compound & space group & functional & result & experiment \\
\hline
Mg2Si5O12 & P2/c & r2SCAN meta-GGA & ρ_calc 2.94 g cm⁻³; signed distance to the hull of all other phases (positive above) 49 meV/atom; cohesive energy 6.20 eV atom⁻¹ & - \\
ScSbO4 & Pmmm & r2SCAN meta-GGA & ρ_calc 5.34 g cm⁻³; cohesive energy 5.38 eV atom⁻¹; electronic density of states at the Fermi level N(EF) 0.017 per eV per atom & - \\
PbCoSiO4 & Cc & r²SCAN+U & ρ_calc 5.88 g cm⁻³; signed distance to the hull of all other phases (positive above) 3 meV/atom & - \\
Pb2TiO6 & P42/mnm & r²SCAN+U & ρ_calc 8.06 g cm⁻³; signed distance to the hull of all other phases (positive above) 41 meV/atom & - \\
Cs2MnO2 & Ibam & r²SCAN+U & ρ_calc 5.00 g cm⁻³; signed distance to the hull of all other phases (positive above) 21 meV/atom & - \\
MgAl2GeO6 & R3 & r²SCAN+U & ρ_calc 4.54 g cm⁻³ & - \\
TiNb3V7Mo & R3m & r2SCAN meta-GGA & ρ_calc 7.08 g cm⁻³; signed distance to the hull of all other phases (positive above) 20 meV/atom; cohesive energy 5.22 eV atom⁻¹; electronic density of states at the Fermi level N(EF) 1.54 per eV per atom & - \\
Zn4In2As3I5 & Pmm2 & r²SCAN+rVV10 & ρ_calc 5.21 g cm⁻³; signed distance to the hull of all other phases (positive above) 26 meV/atom; cohesive energy 2.51 eV atom⁻¹ & - \\
SrLaNiO4 & I4mm & r2SCAN meta-GGA & ρ_calc 6.42 g cm⁻³; signed distance to the hull of all other phases (positive above) 10 meV/atom; cohesive energy 5.76 eV atom⁻¹; electronic density of states at the Fermi level N(EF) 0.07 per eV per atom & - \\
Sc2Mg6N & P-31m & r2SCAN meta-GGA & ρ_calc 2.25 g cm⁻³; signed distance to the hull of all other phases (positive above) 20 meV/atom; cohesive energy 3.05 eV atom⁻¹; electronic density of states at the Fermi level N(EF) 0.52 per eV per atom & - \\
NiRhO3 & R-3 & r2SCAN meta-GGA & ρ_calc 7.04 g cm⁻³; signed distance to the hull of all other phases (positive above) 34 meV/atom; cohesive energy 4.73 eV atom⁻¹; electronic density of states at the Fermi level N(EF) 0.42 per eV per atom & - \\
SrCaO2 & P4/mmm & r2SCAN meta-GGA & ρ_calc 4.26 g cm⁻³; signed distance to the hull of all other phases (positive above) 55 meV/atom; cohesive energy 5.43 eV atom⁻¹ & - \\
Ag2CdGeSe4 & I-4 & r2SCAN meta-GGA & ρ_calc 5.62 g cm⁻³; signed distance to the hull of all other phases (positive above) -1 meV/atom; cohesive energy 2.98 eV atom⁻¹ & - \\
tetragonal chalcocite (Cu2S) & - & r2SCAN meta-GGA & ρ_calc 6.06 g cm⁻³; signed distance to the hull of all other phases (positive above) 24 meV/atom; cohesive energy 3.77 eV atom⁻¹ & density 5.93 g/cm³ (tetragonal, quenched high-pressure form, specific gravity); Cu2S (phase not stated): cohesive energy 3.55 eV per atom (heats of formation) \\
HfTiO4 & Pca21 & r2SCAN meta-GGA & ρ_calc 7.42 g cm⁻³; signed distance to the hull of all other phases (positive above) 14 meV/atom; cohesive energy 7.29 eV atom⁻¹ & HfTiO4 (Pbcn): density 7.21 g/cm³ \\
ErScNb2Ru4 & P4/mmm & r2SCAN meta-GGA & ρ_calc 10.12 g cm⁻³; signed distance to the hull of all other phases (positive above) 27 meV/atom; electronic density of states at the Fermi level N(EF) 0.14 per eV per atom & - \\
NbMo2Al & P4122 & r2SCAN meta-GGA & ρ_calc 8.17 g cm⁻³; signed distance to the hull of all other phases (positive above) 10 meV/atom; cohesive energy 5.59 eV atom⁻¹; electronic density of states at the Fermi level N(EF) 0.59 per eV per atom & - \\
IrZnAl & I4mm & HSE06 hybrid DFT & ρ_calc 11.46 g cm⁻³; signed distance to the hull of all other phases (positive above) 185 meV/atom & - \\
Ge2SbO6 & P-31m & r²SCAN+rVV10 & ρ_calc 6.29 g cm⁻³; signed distance to the hull of all other phases (positive above) 125 meV/atom; cohesive energy 4.74 eV atom⁻¹; electronic density of states at the Fermi level N(EF) 0.19 per eV per atom & - \\
B2O3 & Cc & r2SCAN meta-GGA & ρ_calc 3.27 g cm⁻³; signed distance to the hull of all other phases (positive above) 114 meV/atom; cohesive energy 6.61 eV atom⁻¹ & B2O3 (amorphous): density 1.83 g/cm³ (vitreous, approximate); B2O3 (phase not stated): cohesive energy 3145.7 kJ/mol (298.15 K, enthalpy of atomisation at 298 K) \\
cubic Laves phase YCo2 & - & r2SCAN meta-GGA & ρ_calc 7.44 g cm⁻³; signed distance to the hull of all other phases (positive above) 51 meV/atom; cohesive energy 4.61 eV atom⁻¹; electronic density of states at the Fermi level N(EF) 1.05 per eV per atom & - \\
GaSiSe & R-3m & r²SCAN+D4 & ρ_calc 4.21 g cm⁻³; signed distance to the hull of all other phases (positive above) 4 meV/atom & - \\
MgRuAlB6 & Pbam & r2SCAN meta-GGA & ρ_calc 4.44 g cm⁻³; signed distance to the hull of all other phases (positive above) 40 meV/atom; cohesive energy 5.67 eV atom⁻¹; electronic density of states at the Fermi level N(EF) 0.04 per eV per atom & - \\
BaCaMgWN4 & I-4 & r2SCAN meta-GGA & ρ_calc 5.78 g cm⁻³; signed distance to the hull of all other phases (positive above) 64 meV/atom; cohesive energy 5.23 eV atom⁻¹ & - \\
BiSnSbO6 & P312 & r2SCAN meta-GGA & ρ_calc 7.34 g cm⁻³; signed distance to the hull of all other phases (positive above) 30 meV/atom; cohesive energy 4.40 eV atom⁻¹ & - \\
Li6Cr3Be2Si6F6 & I4/mmm & r2SCAN meta-GGA & ρ_calc 3.61 g cm⁻³; cohesive energy 4.25 eV atom⁻¹ & - \\
Lu3YO6 & Ia-3 & r2SCAN meta-GGA & ρ_calc 8.34 g cm⁻³; signed distance to the hull of all other phases (positive above) 1 meV/atom; cohesive energy 7.28 eV atom⁻¹ & - \\
CuAl3Sb2Te2 & P-4m2 & r2SCAN meta-GGA & ρ_calc 4.70 g cm⁻³; signed distance to the hull of all other phases (positive above) 19 meV/atom; cohesive energy 3.38 eV atom⁻¹ & - \\
TaNbSiTe4 & P21/c & r²SCAN+rVV10 & ρ_calc 7.47 g cm⁻³; signed distance to the hull of all other phases (positive above) -1 meV/atom; cohesive energy 4.79 eV atom⁻¹ & - \\
Na2GeS3 & P21/c & r2SCAN meta-GGA & ρ_calc 2.55 g cm⁻³; signed distance to the hull of all other phases (positive above) -10 meV/atom; cohesive energy 3.47 eV atom⁻¹ & density 2.6 g/cm³ (monoclinic, calculated from lattice parameters, X-ray) \\
Sn2SiS4 & P21/c & r²SCAN+rVV10 & ρ_calc 3.71 g cm⁻³; signed distance to the hull of all other phases (positive above) 4 meV/atom; cohesive energy 4.06 eV atom⁻¹ & density 3.869 g/cm³ (monoclinic, X-ray density) \\
Na2BaMo2O8 & C2/c & r2SCAN meta-GGA & ρ_calc 3.36 g cm⁻³; signed distance to the hull of all other phases (positive above) 59 meV/atom; cohesive energy 5.36 eV atom⁻¹ & - \\